With SOGGA, we obtain for the (100) surface of ZrPd3 in I4/mmm (5.9 Å film) an electron work function of 4.3 eV.
Calculations on a (100) film of IrNi4 (about 8 Å thick ({310} on the underlying cubic axes)) with BEEF-vdW yield an electron work function of 5.0 eV.
Calculations on the (0001) surface of hexagonal PdCu3Ga3 in P63/m (8.3 Å thick film) with PBEsol yield an electron work function of 4.7 eV.
With PBEsol, we obtain for the (110) surface of monoclinic BaRu2O8 in C2/m (4.7 Å thick film) an electron work function of 5.6 eV.